Crystal & Case & Method & Remark & Harm. freq. [cm⁻¹] \\
\hline
α-cristobalite SiO2(101) with 4.9 single silanols per nm² & band of the skeletal bend at CH bonded to two C and Ir (mixed with the rock of CH2 bonded to two C; the highest in wavenumber of 4 such; one mode per cell) at the reacting site after the step O-H* + Ir(MeCp)(chd) → O-Ir(chd)* + MeCpH (chd = 1,3-cyclohexadiene), 1.6 nm² cell & r2SCAN+rVV10 & such values missed their lab check in r2SCAN+rVV10; the product may have lower forms & 1029 \\